Computed values

DFT (PBEsol) run on BaIr2PdGa4 [R-3m], (11-20) surface, 4.3 Å film finished: calculated bandgap = 0.00 eV
vdW-DF3-opt1 run on titanium trialuminide [I4/mmm, #139], La incorporated on the Ti sublattice (La_Ti) (site 2 of 2), 25% La substitution finished: density of electronic states g(E) within roughly 0.4 eV on either side of the Fermi level = 0.439 states/eV per atom
DFT (PBEsol) run on SrMg5Se6 [C2/m, #12] finished: calculated bandgap = 2.17 eV
TM run on Pd8Sn [I4/mmm], (110) surface, 5.9 Å film finished: work function φ = 4.96 eV